DFT results

Mo(110), with half a layer of O in threefold hollows (2×1), surface Mo atom (bonded to 2 O and 10 Mo, and to C of the adsorbate; 1.1 Å below the adsorbate-free surface's top heavy atom) beside intact adsorbed (benzene)(1,3-cyclohexadiene)ruthenium, coverage 0.89 per nm² | r²SCAN+rVV10 (remark: partly dissociated, with a bond stretched by over 18%; at best metastable, as a reacted form is lower) | shortest bond length Mo-O: 2.05 Å | longest bond length Mo-O: 2.11 Å | shortest bond length Mo-Mo: 2.56 Å | longest bond length Mo-Mo: 3.19 Å | bond length Mo-C (to the adsorbate): 2.57 Å